Calculated properties

formula & theory & remark & result \\
\hline
F-43m BN(110) on Fm-3m RbH(110), fit 2 & r²SCAN+rVV10 & - & work of separation 0.772 J/m²; shortest distance across 1.22 Å; interface dipole 2.29 eV \\
hexagonal WSe2(0001) grown on cubic GaSb(111)A & r²SCAN+rVV10 & - & work of separation 0.332 J/m²; shortest distance across 3.42 Å; interface dipole -0.114 eV \\
cubic RbAu(110) grown on hexagonal MoS2(0001) & r²SCAN+rVV10 & - & work of separation 0.401 J/m²; shortest distance across 3.31 Å; interface dipole -1.51 eV \\
cubic Al(100) grown on orthorhombic NiSb2(101) & r²SCAN+rVV10 & - & work of separation 1.39 J/m²; shortest distance across 2.48 Å; contact potential -0.298 eV \\
I-42d AgGaS2(101) on P-4m2 InGaAs2(100) [zincblende (110)], fit 2 & r²SCAN+rVV10 & - & work of separation 0.631 J/m²; shortest distance across 2.30 Å; interface dipole 0.744 eV \\
monoclinic AlGa3N4(010) [wurtzite (11-20)] grown on orthorhombic Ca2SnO4(010) & r²SCAN+rVV10 & - & work of separation 1.80 J/m²; shortest distance across 1.50 Å; interface dipole 0.0339 eV \\
cubic Au(111) grown on rhombohedral RbLuO2(0001) & r²SCAN+rVV10 & this method failed a lab check: work of separation & work of separation 0.576 J/m² \\
trigonal HfTe2(0001) grown on hexagonal TaGe2(10-10) & r²SCAN+rVV10 & - & work of separation 0.993 J/m²; shortest distance across 2.76 Å; contact potential 0.799 eV \\
I4/m Ti5Se4(110) on Fm-3m Au(100), fit 4 & r²SCAN+rVV10 & - & work of separation 1.45 J/m²; shortest distance across 2.60 Å; contact potential -1.57 eV \\
I-42d CuInS2(110) on P-4m2 Si3Ge(112) [diamond structure (110)] & r²SCAN+rVV10 & - & work of separation 2.07 J/m²; shortest distance across 2.23 Å; interface dipole -0.180 eV \\
cubic NdPdBi(110) grown on cubic InP(110) & r²SCAN+rVV10 & - & work of separation 1.22 J/m²; shortest distance across 2.47 Å; interface dipole -0.944 eV \\
Fm-3m BaS(100) on P21/c TaON(100), fit 2 & r²SCAN+rVV10 & - & work of separation 0.576 J/m²; shortest distance across 2.62 Å; interface dipole -1.62 eV \\
P42/mnm MoO2(101) on R-3m Al4C3(0001) & r²SCAN+rVV10 & this method failed a lab check: work of separation & work of separation 1.55 J/m² \\
monoclinic SrBiO3(011) grown on 4H SiC(0001)B, lattice match 3 & r²SCAN+rVV10 & - & work of separation 3.16 J/m²; shortest distance across 1.62 Å; interface dipole -1.45 eV \\
bilayer CaI2 & r²SCAN+rVV10 & - & work of separation 0.159 J/m²; shear stiffness 8.00 GPa/nm; gap between the layers' outermost nuclei 3.45 Å \\
orthorhombic PbO(100) grown on hexagonal MoS2(0001) & r²SCAN+rVV10 & - & work of separation 0.353 J/m²; shortest distance across 3.61 Å; interface dipole -0.337 eV \\